Computed values

| Crystal | Symmetry | Theory | Remark | Magnetic moment [μB/atom] |
|---|---|---|---|---|
| RbAuTe | P63/mmc | r2SCAN+rVV10 | - | 0.0 |
| perovskite HoGaO3 | - | r2SCAN+rVV10 | 4f moments left out | 0.0 |
| Ag3AsSe4 | Pmn21 | r2SCAN+rVV10 | - | 0.0 |
| GeO | P212121 | r2SCANh | - | 0.0 |
| HgInPSe | R3m | r²SCAN | - | 0.0 |
| cubic spinel germanium(IV) nitride | - | r2SCAN+rVV10 | - | 0.0 |
| ordered Sr0.8Ca0.2O | I4/m | r2SCAN0 | - | 0.0 |
| Cd2Sn2Sb3As | C2 | r2SCAN+rVV10 | - | 0.0 |
| Ba3Au4Sn4 | Immm | r²SCAN | - | 0.0 |
| ordered ScSe0.75S0.25 | Cmmm | r2SCAN+rVV10 | - | 0.0 |
| Co3Pd4 | R-3m | PBEsol | the magnetic order is undecided | 0.9 |
| Zn2SnO4 | R-3 | HSE06 | - | 0.0 |
| RuIn3 | P42/mnm | r2SCAN+rVV10 | - | 0.0 |
| Zr5O2 | C2/m | r²SCAN | - | 0.0 |
| Zn2TiON2 | Cmc21 | r²SCAN | - | 0.0 |
| AcHg2O | P4/nmm | r²SCAN | - | 0.0 |